Simulation summary

Q: What does r2SCAN give for orthorhombic N4 Ta1 Zn3 (Pmn2_1, #31)?
A: The formation energy per atom is -0.38 eV/atom.

Task: estimate the r2SCAN+rVV10 result for orthorhombic Ca2 F6 Pb1 (Pnma, #62).
Answer: formation energy per atom -3.69 eV/atom

Q: What does r2SCAN give for orthorhombic Al12 Co10 Li7 Sr1 (Amm2, #38)?
A: The formation energy per atom is -0.35 eV/atom.

Task: estimate the r2SCAN+rVV10 result for LiIrAl2 (Fm-3m).
Answer: formation energy per atom -0.76 eV/atom

Q: What does r2SCAN+U give for orthorhombic Au1 Fe1 O3 (Pnma, #62)?
A: The formation energy per atom is -0.94 eV/atom.

Q: What does r2SCAN+rVV10 give for monoclinic Co1 La8 Ni3 (Pm, #6)?
A: The formation energy per atom is -0.16 eV/atom.

Q: What does r2SCAN give for Mg38GeO40 (P2/m)?
A: The formation energy per atom is -2.92 eV/atom.

Task: estimate the r2SCAN+U result for trigonal Mn1 Ni8 O9 (P-31m, #162).
Answer: formation energy per atom -1.31 eV/atom

Q: What does r2SCAN give for cubic Bi2 Co2 O7 (Fd-3m, #227)?
A: The formation energy per atom is -1.12 eV/atom.

Q: What does r2SCAN+rVV10 give for orthorhombic Al1 Ba2 S4 Tl1 (Pnma, #62)?
A: The formation energy per atom is -1.77 eV/atom.

Q: What does r2SCAN+rVV10 give for cubic As1 Ir2 (Fm-3m, #225)?
A: The formation energy per atom is -0.03 eV/atom.

Q: What does r2SCAN+rVV10 give for monoclinic Cd1 Si1 Te3 (C2/m, #12) (spin polarisation off)?
A: The formation energy per atom is -0.21 eV/atom.

Task: estimate the r2SCAN result for hexagonal Hf3 N2 Pb2 (P6_3/mmc, #194).
Answer: formation energy per atom -1.02 eV/atom

Task: estimate the r2SCAN+U result for tetragonal Cu2 O4 Ra1 (P4/mnc, #128).
Answer: formation energy per atom -1.33 eV/atom

Q: What does r2SCAN give for trigonal Al2 Fe3 Hf1 (P-3m1, #164)?
A: The formation energy per atom is -0.16 eV/atom.

Q: What does HSEsol give for InGa2N3 (Cmc21)?
A: The formation energy per atom is -0.44 eV/atom.